Simulation summary

| Formula | System | Theory | Remark | Specific resistance, ↑ spin channel only [fΩ m²] | Spin-down specific resistance [fΩ m²] |
|---|---|---|---|---|---|
| Co at the Σ11 STGB (boundary plane (113), tilt axis [1-10]) in fcc Cu | substituted for Cu, areal solute concentration 1.18 atoms/nm² | PBEsol + Landauer transport | the same calculation in r2SCAN missed its lab check on pure metals' clean boundaries; the solute hardly binds there; the solute's site lies off the boundary plane; the functionals differ widely on the added resistance; what a magnetic solute adds depends strongly on the functional; may not be converged | 0.144 | 0.552 |